Simulation summary

[r2SCAN meta-GGA] monoclinic HfO2 (P21/c), N on O's site next to N on O's site, on the O site with 4 Hf neighbours at a mean 2.20 Å and the O site with 4 Hf neighbours at a mean 2.20 Å, net spin 1 μB at charge -1 and 0 μB at charge -2, in a metastable form at charge -2 (remark: one charge is never the lowest (negative U); the pair isn't bound at some charges; the host also self-traps holes; such energies were too low in their lab check): E_em for hole capture at q = -2 (vertical, if radiative) = 0.50 eV, vertical optical transition energy for hole ionization at q = -1 = 2.39 eV